r2SCAN+U gives Mo2FeKO8 (C2/c, no. 15) a magnetization M of 0.0 μB per atom.
r2SCAN+rVV10 predicts that Dy(IO3)3·2H2O (P-1) has an elastic stiffness C45 of -3.5 GPa, an elastic stiffness C46 of -3.5 GPa and an elastic stiffness C56 of 1.1 GPa.